Crystal  Case  Theory  Remark  Hf 4f7/2 core ionization energy (relative to the vacuum level of the surface with no adsorbate, calibrated using one experimental peak) [eV]
clean m-HfO2(-111)  surface Hf atom (bonded to 6 O, and to N of the adsorbate; 1.3 Å below the adsorbate-free surface's top heavy atom) beside intact adsorbed NMe3, at a coverage of 0.76/nm²  HSE06 ΔSCF on r2SCAN+rVV10 geometries  its lab check passed, but had no case like this; its calibration, in a metal, may not carry over; less sure for a transition metal in a compound  21.62
CH3-functionalized a-SiO2 with 4.1 Si-CH3 sites per nm²  Hf atom (bonded to 4 O, and to O of the surface) of intact adsorbed Hf(OEt)4, at a coverage of 0.34/nm²  HSE06 ΔSCF on r2SCAN+rVV10 geometries  its lab check passed, but had no case like this; one small patch, and a learned potential made the glass; its calibration, in a metal, may not carry over; less sure for a transition metal in a compound  20.64
β-Si3N4(0001) with 6.0 OH and 6.0 NH per nm²  Hf atom (in C12H33HfN4; bonded to 4 N, and to O of the surface) of reacted Hf(NEtMe)4 (turned into C12H33HfN4 (with H from the slab, on O)), coverage 0.67 per nm²  PBEsol ΔSCF on r2SCAN+rVV10 geometries  its lab check passed, but had no case like this; the surface is metastable, as it has a lower form; its calibration, in a metal, may not carry over; other products may be lower; less sure for a transition metal in a compound  21.03
hydroxylated monoclinic ZrO2(-111), with 4.5 bridging OH per nm²  Hf atom (bonded to 6 C and 2 Cl, and to 2 O of the surface) of intact adsorbed HfCp2Cl2, coverage 0.75 per nm²  PBEsol ΔSCF on r2SCAN+rVV10 geometries  its lab check passed, but had no case like this; partly dissociated, with a bond stretched by over 18%; its calibration, in a metal, may not carry over; at best metastable, as a reacted form is lower; a bond of the surface opens; less sure for a transition metal in a compound  20.93